Computed values

tetragonal Ir2ZrCa (P4/mmm, #123), -3% biaxial strain in the (001) plane
functional: r2SCAN+SOC
remark: doubtful
mean Fermi speed: 7.014 10⁵ m/s